Within PET-MAD-S 1.6 (machine-learned potential), AuVS2 [#166] is found to have a wavenumber of the lowest-lying optical phonon at the Brillouin zone centre (negative if imaginary) of 86.19 cm⁻¹.
Within PBEsol, PdHgF6 [#148] is found to have a wavenumber of the lowest-lying optical phonon at the Brillouin zone centre (negative if imaginary) of 105.5 cm⁻¹, a direction-averaged optical dielectric constant of 4.276 and a long-wavelength refractive index n_∞ averaged over polarisation directions of 2.068.
Within SevenNet-l3i5 (machine-learned potential), FeCo4Ga5 [#123] is found to have a wavenumber of the lowest-lying optical phonon at the Brillouin zone centre (negative if imaginary) of 64.99 cm⁻¹.
Sc2Cu2GeSiSb2 [#115] was studied in PBEsol, where its wavenumber of the lowest-lying optical phonon at the Brillouin zone centre (negative if imaginary) equals 70.33 cm⁻¹.
Within BEEF-vdW, ordered Cd0.6Hg0.4Te [#44] is found to have a wavenumber of the lowest-lying optical phonon at the Brillouin zone centre (negative if imaginary) of 15.15 cm⁻¹.
Fe3CoPd2 [#12] was studied in PBEsol, where its wavenumber of the lowest-lying optical phonon at the Brillouin zone centre (negative if imaginary) equals 116.1 cm⁻¹.
V4Ir4Zn3Cu [#107] was studied in SevenNet-0 (machine-learned potential), where its wavenumber of the lowest-lying optical phonon at the Brillouin zone centre (negative if imaginary) equals 22.50 cm⁻¹.
Within PET-OMat-S (machine-learned potential), V2Pt3 [#63] is found to have a wavenumber of the lowest-lying optical phonon at the Brillouin zone centre (negative if imaginary) of 84.34 cm⁻¹.
Within PET-OMat-S (machine-learned potential), Rh3AgCu4 [#10] is found to have a wavenumber of the lowest-lying optical phonon at the Brillouin zone centre (negative if imaginary) of 80.92 cm⁻¹.
Within PET-MAD-S 1.6+D3(BJ) (machine-learned potential), C2H6O6 [#14] is found to have a wavenumber of the lowest-lying optical phonon at the Brillouin zone centre (negative if imaginary) of 64.67 cm⁻¹.
Within MACE-MPA-0 (machine-learned potential), Pu [#70] is found to have a wavenumber of the lowest-lying optical phonon at the Brillouin zone centre (negative if imaginary) of 128.2 cm⁻¹.
HfTi2Pt [#40] was studied in MACE-MPA-0 (machine-learned potential), where its wavenumber of the lowest-lying optical phonon at the Brillouin zone centre (negative if imaginary) equals 64.49 cm⁻¹.
Within PBEsol, a sheet of TaSSe (+2% uniaxial strain along the shortest lattice vector) is found to have a wavenumber of the lowest-lying optical phonon at the Brillouin zone centre (negative if imaginary) of 159.2 cm⁻¹.
Ti6Co5Pd [#71] was studied in MACE-MPA-0 (machine-learned potential), where its wavenumber of the lowest-lying optical phonon at the Brillouin zone centre (negative if imaginary) equals 58.28 cm⁻¹.
Ba2SrRuS6 [I4/m] was studied in MACE-MPA-0 (machine-learned potential), where its wavenumber of the lowest-lying optical phonon at the Brillouin zone centre (negative if imaginary) equals -54.32 cm⁻¹.
Within PET-OMAD-S (machine-learned potential), YPd2Zn [#194] is found to have a wavenumber of the lowest-lying optical phonon at the Brillouin zone centre (negative if imaginary) of 66.05 cm⁻¹.
Tl2PbMo2O8 [R-3m] was studied in MACE-MPA-0 (machine-learned potential), where its wavenumber of the lowest-lying optical phonon at the Brillouin zone centre (negative if imaginary) equals -46.06 cm⁻¹.
Ca4SnSiO8 [Cmmm] was studied in SevenNet-0 (machine-learned potential), where its wavenumber of the lowest-lying optical phonon at the Brillouin zone centre (negative if imaginary) equals -165.2 cm⁻¹.
MnPd2Ni [#123] was studied in PET-OMat-S (machine-learned potential) (remark: not the ground state), where its wavenumber of the lowest-lying optical phonon at the Brillouin zone centre (negative if imaginary) equals 99.57 cm⁻¹.
La2Rh3Cd [#166] was studied in PET-MAD-S 1.6 (machine-learned potential), where its wavenumber of the lowest-lying optical phonon at the Brillouin zone centre (negative if imaginary) equals 41.29 cm⁻¹.
Nb2Rh [#69] was studied in PET-OMat-S (machine-learned potential), where its wavenumber of the lowest-lying optical phonon at the Brillouin zone centre (negative if imaginary) equals 94.93 cm⁻¹.
Fe7Co2 [#164] was studied in EAM (force field), where its wavenumber of the lowest-lying optical phonon at the Brillouin zone centre (negative if imaginary) equals 123.7 cm⁻¹.
Within MACE-MPA-0 (machine-learned potential), Fe2PtCoNi4 [P4/mmm] is found to have a wavenumber of the lowest-lying optical phonon at the Brillouin zone centre (negative if imaginary) of 118.1 cm⁻¹.
Ti4PtCu3 [Pmm2] was studied in PET-OMat-S (machine-learned potential), where its wavenumber of the lowest-lying optical phonon at the Brillouin zone centre (negative if imaginary) equals 85.44 cm⁻¹.